When the first activated complex formed as HF splits the aluminum–arsenic bond of Al(OH)2(H2O)-AsH2 (a cluster mimicking AlAs) in aqueous solution (3 further explicit waters, etchant at 1 mol/L, a path on which the metal first binds the new group; at this point: Al-F forms and 2 H transfers) is calculated with ωB97M-V/SMD//B3LYP-D4, the Al–As(leaving group) Wiberg bond index is 0.82, the intrinsic atomic orbital (IAO) charge on the Al center is 1.28 e, the leaving As atom charge (IAO) is -0.31 e and the Wiberg bond index of the forming Al–F bond is 0.17.